Simulation summary

## WSSe (P$\bar{3}$m1, #164), sheet, 1 ML
LDA results
remark: doubtful
electron affinity: 4.2 eV

## Ti$_{5}$Te$_{4}$ (I4/m, #87), neutral v$_\text{Ti}$ (12-fold site), 27-atom host supercell
GGA-PBEsol results
density of states within about 0.4 eV of the Fermi level: 0.823 states/eV per atom

## Ga$_{2}$In$_{2}$Te$_{3}$S (R3m, #160)
PBEsol+D3(BJ) results
remark: doubtful: it includes the strain energy of another functional's geometry
energy of formation: -0.2 eV/atom

## ZnMg$_{5}$O$_{6}$ (Cmmm, #65), neutral v$_\text{Mg}$ (site 3 of 3), 24-atom host supercell
MS2 results
largest spin moment on one atom: 0.211 μB

## NiRu (R$\bar{3}$m, #166), Pt$_\text{Ni}$, -0.8% biaxial strain in the (0001) plane (cubic {111}), 25% Pt substitution
GGA-PBEsol results
density of states within about 0.4 eV of the Fermi level: 1.341 states/eV per atom

## NbTaV$_{4}$Ti$_{2}$Si$_{8}$ (Amm2, #38)
GGA-PBEsol results
density of states within about 0.4 eV of the Fermi level: 0.617 states/eV per atom
energy of mixing from TiV2NbSi4 and TiV2TaSi4 in the Pmm2 structure: -0.076 meV/atom

## tetrapalladium sulfide (Pd$_{4}$S) (P$\bar{4}$2$_{1}$c, #114), (100) face, film thickness 5.2 Å
vdW-DF-cx results
remark: doubtful: it includes the strain energy of another functional's geometry
surface energy: 1.5 J/m2

## anatase hafnium oxide, (001) face, film thickness 7.8 Å
GGA-PBEsol results
surface energy: 1.4 J/m2

## Sn$_{3}$SiO$_{8}$ (Cmmm, #65), neutral v$_\text{Sn}$ (site 2 of 2), 24-atom host supercell
revPBE+D3(BJ) results
net spin moment of the cell: 3.999 μB
largest spin moment on one atom: 0.475 μB

## Pd$_{2}$GeSi (P2$_{1}$, #4), (100) face, film thickness 14.8 Å
GGA-PBEsol results
density of states within about 0.2 eV of the Fermi level: 0.374 states/eV per atom

## Ga$_{4}$In$_{4}$SeS$_{3}$Te$_{4}$, sheet
GGA-PBE results
remark: doubtful: the cell and its end members may not have kept one structure
energy of mixing from InGaSeTe and InGaSTe as such sheets: -0.482 meV/atom

## V$_{2}$Ti$_{2}$HfN$_{5}$ (Immm, #71), (001) face, film thickness 22.4 Å
GGA-PBE results
work function: 2.8 eV

## Li3Al2 (R-3m), (0001) surface, 18.8 Å film
LDA results
work function: 4.1 eV

## AgScP$_{2}$S$_{6}$ (P$\bar{3}$1c, #163), Hf$_\text{Sc}$, sublattice concentration 1/4
PBE+D3(BJ) results
remark: doubtful
net spin moment of the cell: 0.243 μB
largest spin moment on one atom: 0.057 μB

## Al$_{2}$NiCo (Pmm2, #25), (110) face, film thickness 4.3 Å
GGA-PBE results
density of states within about 0.2 eV of the Fermi level: 0.926 states/eV per atom

## In2Ga2AlAs5 (R3m), (11-20) surface, 4.2 Å film
HSEsol results
calculated band gap: 2.3 eV